Relaxed structures from a DFT study of F on O's site next to N on O's site in Si2N2O (Cmc21)

They can include metastable forms, forms that only their symmetry keeps from distorting, and reference structures, such as a clean host or a free molecule. Many lattices were held, and may come from another functional. Learned potentials proposed many of the starting structures, and made any amorphous part.

A supercell with the defect (1 F, 65 N, 30 O and 64 Si atoms, charge +1, net moment 1 μB), relaxed in HSE06:
160
Lattice="4.4423 8.2515 -9.7118 -4.4423 -8.2515 -9.7118 -13.327 -2.7505 0" pbc="T T T"
N -1.95 -0.692 -18.662
Si -11.751 -3.581 -16.997
Si -10.46 -0.828 -16.998
Si -7.315 -0.836 -16.992
Si -1.57 -0.838 -16.989
O -13.324 -3.903 -16.753
O -8.887 -1.145 -16.754
N -11.381 -2.07 -16.246
N -6.391 -2.073 -16.242
N -2.499 -2.072 -16.238
N -6.937 0.676 -16.239
N -1.944 0.676 -16.237
Si -10.456 -4.676 -14.569
Si -7.31 -4.678 -14.568
Si -11.751 -1.914 -14.578
Si -6.018 -1.916 -14.575
Si -2.874 -1.922 -14.567
Si -10.46 0.832 -14.572
Si -7.316 0.831 -14.565
Si -1.57 0.827 -14.562
O -8.883 -4.371 -14.31
O -4.447 -1.601 -14.324
O 0.003 1.146 -14.325
O -8.887 1.156 -14.332
N -10.852 -6.178 -13.808
N -11.374 -3.423 -13.82
N -6.393 -3.425 -13.818
N -2.495 -3.428 -13.812
N -10.83 -0.677 -13.816
N -6.943 -0.678 -13.814
N -1.954 -0.678 -13.812
N -6.388 2.07 -13.814
N -2.493 2.071 -13.813
Si -11.78 -3.543 -12.165
Si -5.988 -3.544 -12.163
Si -10.507 -6.335 -12.137
Si -7.26 -6.337 -12.137
Si -2.855 -3.576 -12.141
Si -10.454 -0.818 -12.146
Si -7.317 -0.818 -12.144
Si -1.586 -0.823 -12.141
Si -6.012 1.923 -12.14
Si -2.871 1.923 -12.14
Si -1.572 4.669 -12.14
Si 1.57 4.672 -12.142
O -13.337 -3.89 -11.903
O -4.432 -3.892 -11.897
O -8.886 -1.156 -11.894
O -4.442 1.594 -11.903
O 0 4.35 -11.895
N -8.883 -6.519 -11.671
N -15.267 -7.572 -11.385
N -11.408 -7.587 -11.387
N -10.876 -4.806 -11.39
N -6.892 -4.807 -11.389
N -11.382 -2.06 -11.386
N -6.389 -2.06 -11.386
N -2.495 -2.069 -11.382
N -10.829 0.683 -11.385
N -6.942 0.685 -11.385
N -1.949 0.683 -11.383
N -6.378 3.432 -11.385
N -2.498 3.43 -11.385
N 1.948 6.179 -11.385
Si -16.192 -10.178 -9.711
Si -11.767 -7.457 -9.711
Si -5.999 -7.459 -9.71
Si -14.901 -7.427 -9.712
Si -10.625 -4.714 -9.731
Si -7.144 -4.715 -9.73
Si -11.753 -1.901 -9.717
Si -6.02 -1.9 -9.717
Si -2.869 -1.928 -9.712
Si -10.457 0.834 -9.713
Si -7.314 0.838 -9.713
Si -1.579 0.825 -9.711
Si -6.009 3.579 -9.712
Si -2.868 3.576 -9.712
Si -1.571 6.318 -9.714
Si 1.569 6.321 -9.714
O -13.326 -7.102 -9.462
O -4.441 -7.103 -9.458
F -8.884 -4.384 -9.514
O -4.447 -1.627 -9.464
O 0.001 1.121 -9.464
O -8.886 1.154 -9.468
O -4.438 3.899 -9.465
O -0.001 6.653 -9.477
N -15.272 -8.934 -8.959
N -11.377 -8.943 -8.952
N -10.842 -6.192 -8.952
N -6.924 -6.192 -8.951
N -2.492 -3.434 -8.958
N -10.829 -0.677 -8.956
N -6.942 -0.674 -8.956
N -1.956 -0.682 -8.957
N -6.387 2.071 -8.956
N -2.491 2.07 -8.955
N -6.936 4.818 -8.957
N -1.943 4.815 -8.956
N 1.941 4.817 -8.956
N -11.341 -3.414 -8.943
N -6.43 -3.413 -8.943
Si -10.463 -6.335 -7.267
Si -7.303 -6.336 -7.266
Si -11.752 -3.572 -7.263
Si -6.019 -3.57 -7.263
Si -2.868 -3.579 -7.288
Si -10.457 -0.821 -7.282
Si -7.314 -0.82 -7.282
Si -1.576 -0.83 -7.288
Si -6.011 1.923 -7.285
Si -2.869 1.92 -7.284
Si -1.574 4.668 -7.284
Si 1.568 4.672 -7.283
O -8.883 -6.643 -7.078
O -13.323 -3.903 -7.069
O -4.448 -3.899 -7.068
O -8.885 -1.153 -7.05
O -4.441 1.596 -7.041
O -0.002 4.349 -7.038
N -15.281 -7.573 -6.53
N -10.824 -4.82 -6.529
N -6.942 -4.82 -6.528
N -11.375 -2.068 -6.526
N -6.392 -2.065 -6.526
N -2.495 -2.073 -6.53
N -10.833 0.681 -6.528
N -6.939 0.683 -6.528
N -1.944 0.677 -6.53
N -6.384 3.431 -6.527
N -2.497 3.428 -6.526
Si -11.749 -1.921 -4.852
Si -6.014 -1.918 -4.853
Si -2.871 -1.923 -4.859
Si -10.463 0.829 -4.856
Si -7.321 0.826 -4.859
Si -1.564 0.822 -4.862
Si -10.453 -4.673 -4.849
Si -7.309 -4.672 -4.849
O -8.881 -4.352 -4.618
O -4.442 -1.593 -4.617
O -8.891 1.146 -4.614
O 0.006 1.141 -4.617
N -11.373 -3.43 -4.101
N -6.385 -3.429 -4.102
N -2.5 -3.43 -4.102
N -10.835 -0.677 -4.099
N -6.943 -0.68 -4.101
N -1.943 -0.684 -4.103
N -2.472 2.07 -4.096
Si -11.747 -3.583 -2.428
Si -1.557 -0.85 -2.438
Si -10.465 -0.832 -2.428
Si -7.328 -0.849 -2.436
O -13.317 -3.926 -2.194
O -8.896 -1.172 -2.188
N -11.393 -2.071 -1.673
N -6.391 -2.073 -1.674
N -1.916 0.663 -1.674
